Q: What does HSE06 on r²SCAN+rVV10 geometries give for wz-AlN with Zr and compensating vacancies on 6.25% and 2.08% of the cation lattice sites, respectively ((0001) film at -3% biaxial strain, one quasi-random Al44Zr3N48 cell, lowest unconstrained path found for polarization reversal in 48 formula units)?
A: The calculated band gap (at the transition state) is 4.16 eV.

Task: estimate the r²SCAN ΔSCF on r²SCAN+rVV10 geometries result for an O atom (in C5H15N2O3Sn; bonded to 2 O) of the adsorbed product of the step O-SnMe(NMe2)2* + O3 → O-Sn(NMe2)2(OOOMe)* (earlier: SnMe(NMe2)3 binds at O-H and loses NMe2 as HNMe2) on hydroxylated α-cristobalite SiO2(101) (single silanols, 4.9 OH/nm²) (coverage 0.61 per nm²) (remark: its lab check passed, but had no case like this; the product may have lower forms).
Answer: initial-state contribution to the substrate-referenced oxygen 1s binding-energy shift 3.21 eV